Task: estimate the LDA (VWN) result for L11 CuPt (at p = 9 GPa).
Answer: N(E) within ~0.2 eV of EF 0.415 states/eV per atom and average band velocity magnitude at EF 7.520 10⁵ m/s

Task: estimate the r2SCAN result for tetragonal Cr2LaSi2C [P4/mmm].
Answer: N(E) within ~0.2 eV of EF 0.564 states/eV per atom

Q: What does MS-PBEl give for orthorhombic NbSi2 [Cmcm]?
A: The N(E) within ~0.2 eV of EF is 0.397 states/eV per atom.

Q: What does r2SCAN give for Cu2STe [I-42d]?
A: The N(E) within ~0.2 eV of EF is 0.667 states/eV per atom.

Task: estimate the r2SCAN result for trigonal Al2In2PSb3 [P3m1].
Answer: N(E) within ~0.2 eV of EF 0.036 states/eV per atom

Q: What does SOGGA give for tetragonal AlGaCu [P4/nmm]?
A: The N(E) within ~0.2 eV of EF is 0.283 states/eV per atom, the intraband plasma frequency ωp (isotropic average) is 7.906 eV, the ħω_p,ab is 8.037 eV, the c-axis Drude plasma frequency is 7.636 eV, the (ρλ)_avg over directions is 9.246 10⁻¹⁶ Ω m² and the basal-plane ρλ is 8.996 10⁻¹⁶ Ω m².

Task: estimate the HSE06+D3(BJ) result for trigonal Hf2ZrSe4Te2 [P3m1] (cell parameters taken from ZrPt2Se4Te2).
Answer: N(E) within ~0.2 eV of EF 0.134 states/eV per atom

Q: What does PBEsol give for CsBC [P-6m2]?
A: The N(E) within ~0.2 eV of EF is 0.108 states/eV per atom, the modulus of elasticity (Hill average) is 195.0 GPa, the elastic stiffness c11 is 340.6 GPa, the elastic stiffness c13 is -1.45 GPa, the elastic stiffness c33 is 200.9 GPa and the elastic stiffness c44 is 41.59 GPa.

Task: estimate the TPSS result for hexagonal Mg2Si [P-62m].
Answer: N(E) within ~0.2 eV of EF 0.228 states/eV per atom

Task: estimate the MS-B86bl result for Fe2P-type Pd2Ge (-2% equibiaxial strain in (0001)).
Answer: N(E) within ~0.2 eV of EF 0.211 states/eV per atom, total energy per atom referenced to zero strain 7.841 meV atom⁻¹ and avg. in-plane stress (+ = tension) -3.912 GPa

Q: What does r2SCAN give for CoAuAg2 [R3m] (on the lattice of PtAuAg2)?
A: The N(E) within ~0.2 eV of EF is 0.460 states/eV per atom, the average band velocity magnitude at EF is 6.235 10⁵ m/s, the spin polarization P close to the Fermi level is -42.42 % and the largest single-site spin moment (m_max) is 2.158 Bohr magnetons.

Task: estimate the HSE06 result for MgZrAuPd [F-43m].
Answer: N(E) within ~0.2 eV of EF 0.539 states/eV per atom, average band velocity magnitude at EF 6.389 10⁵ m/s, Voigt–Reuss–Hill shear modulus 31.96 GPa, modulus of elasticity (Hill average) 88.42 GPa, elastic stiffness c11 160.5 GPa and elastic stiffness c12 109.2 GPa

Task: estimate the vdW-DF-C09 result for monoclinic ordered W0.8Mo0.2 [C2/m].
Answer: N(E) within ~0.2 eV of EF 0.490 states/eV per atom

Task: estimate the r2SCAN result for tetragonal CoMnSi4 [P4/mmm] (cell parameters taken from MnOsSi4).
Answer: N(E) within ~0.2 eV of EF 0.627 states/eV per atom

Task: estimate the HSE06 result for anti-CdI2-type Ti2O.
Answer: N(E) within ~0.2 eV of EF 0.243 states/eV per atom and average band velocity magnitude at EF 5.414 10⁵ m/s

Task: estimate the PBEsol result for rhombohedral Sb [R-3m] (-0.5% biaxial strain in the (11-20) plane) (remark: doubtful: the k-mesh, or the interpolation on it, may be too coarse).
Answer: N(E) within ~0.2 eV of EF 0.076 states/eV per atom

Task: estimate the WC result for tetragonal TiHf3C2N2 [P4mm].
Answer: N(E) within ~0.2 eV of EF 0.241 states/eV per atom

Q: What does r2SCAN+SOC give for monoclinic Ir2TaSc [Pm]?
A: The N(E) within ~0.2 eV of EF is 0.507 states/eV per atom and the average band velocity magnitude at EF is 4.554 10⁵ m/s.

Task: estimate the OFR2 result for HfRhCo4 [F-43m].
Answer: N(E) within ~0.2 eV of EF 1.145 states/eV per atom, spin polarization P close to the Fermi level -68.25 % and largest single-site spin moment (m_max) 1.590 Bohr magnetons

Task: estimate the r2SCAN result for CrMoIr8 [P4/m].
Answer: N(E) within ~0.2 eV of EF 0.780 states/eV per atom, spin polarization P close to the Fermi level 10.10 % and largest single-site spin moment (m_max) 2.568 Bohr magnetons

Q: What does r2SCAN-L give for tetragonal In3SbTe2 [I4/mmm]?
A: The N(E) within ~0.2 eV of EF is 0.354 states/eV per atom.

Task: estimate the sX-LDA result for cubic InPd3 [Pm-3m].
Answer: N(E) within ~0.2 eV of EF 0.250 states/eV per atom and average band velocity magnitude at EF 9.700 10⁵ m/s

Q: What does HSE06 give for orthorhombic SnTaV2 [Cmcm] (-2.25% equibiaxial strain in (001))?
A: The N(E) within ~0.2 eV of EF is 0.535 states/eV per atom, the total energy per atom referenced to zero strain is 14.44 meV atom⁻¹ and the avg. in-plane stress (+ = tension) is -6.196 GPa.

Q: What does PBEsol give for tetragonal Pt2NbMn [P4/mmm]?
A: The N(E) within ~0.2 eV of EF is 0.337 states/eV per atom, the average band velocity magnitude at EF is 4.941 10⁵ m/s, the spin polarization P close to the Fermi level is -56.03 %, the Voigt–Reuss–Hill shear modulus is 139.0 GPa, the modulus of elasticity (Hill average) is 350.5 GPa and the elastic stiffness c11 is 359.4 GPa.

Q: What does HISS give for cubic GaAu2Mn [Fm-3m] (uniaxial strain ε = +2.4% along [110])?
A: The N(E) within ~0.2 eV of EF is 0.251 states/eV per atom, the spin polarization P close to the Fermi level is -13.74 % and the largest single-site spin moment (m_max) is 4.569 Bohr magnetons.

Task: estimate the AM05 result for trigonal HfY2As3 [P-3m1].
Answer: N(E) within ~0.2 eV of EF 0.279 states/eV per atom

Task: estimate the PBEsol result for orthorhombic AlZn2 [Cmmm].
Answer: N(E) within ~0.2 eV of EF 0.293 states/eV per atom

Q: What does HSE12 give for tetragonal CuPt4 [I4/mmm]?
A: The N(E) within ~0.2 eV of EF is 0.834 states/eV per atom.

Q: What does HISS give for tetragonal Al3Ag2 [I4/mmm] (cell parameters taken from Ru2Al3)?
A: The N(E) within ~0.2 eV of EF is 0.343 states/eV per atom.

Q: What does LDA give for tetragonal PbAuNi2 [P4/mmm]?
A: The N(E) within ~0.2 eV of EF is 0.478 states/eV per atom and the average band velocity magnitude at EF is 4.458 10⁵ m/s.

Q: What does r2SCAN give for orthorhombic BiInCdMg [Pmmm] (uniaxially strained by -2.4% along [001], zero transverse strain)?
A: The N(E) within ~0.2 eV of EF is 0.369 states/eV per atom and the average band velocity magnitude at EF is 10.35 10⁵ m/s.

Q: What does WC give for hexagonal GaPt2Al4Ge [P-6m2]?
A: The N(E) within ~0.2 eV of EF is 0.266 states/eV per atom.